{"formula": "ZnAu2F8", "sg": "P21/c", "case": "Fe on Zn's site, in the growth that favours it most", "xc": "r2SCAN with HSE06 band edges", "E_form (E_F at midgap) [eV]": 0.55}